Simulation summary

ordered SrPd2In0.5Ga0.5 (C2/c) | LDA (remark: doubtful: it includes the strain energy of another functional's geometry) | energy of mixing from SrPd2In and SrPd2Ga in the Pmmn structure: 1.311 meV/atom